DFT results

When C16H16N2O (P-1) is calculated with r²SCAN + spin-orbit coupling, the VB spin splitting is 0.00 meV, the valence-band linear Rashba/Dresselhaus spin-splitting coefficient is 0.00 eV Å, the spin-orbit-induced spin splitting in the conduction band is 0.00 meV and the k-linear conduction-band spin-splitting coefficient is 0.00 eV Å.

When trigonal SrAl2C2 (P-3m1, trigonal) is calculated with r²SCAN + spin-orbit coupling, the VB spin splitting is 0.00 meV, the valence-band linear Rashba/Dresselhaus spin-splitting coefficient is 0.00 eV Å, the spin-orbit-induced spin splitting in the conduction band is 0.00 meV and the k-linear conduction-band spin-splitting coefficient is 0.00 eV Å.